EuRb₃F₇ in Cm by r²SCAN → mh* (3° from c*) 11 m_e, effective mass of holes in the b direction 30 m_e
Sc₂CeCs₃Te₆ in C2/m by HSE → theoretical energy band gap 1.79 eV
SrBr₂·H₂O in Pnma by r²SCAN → ΔE(VB1–VB2) 0.00 eV
NiTi₆S₂ in P6̄2m by r²SCAN → avg. Bader vol. (Ti) 11.8 Å3, avg. Bader vol. (Ni) 19.4 Å3, avg. Bader vol. (S) 19.9 Å3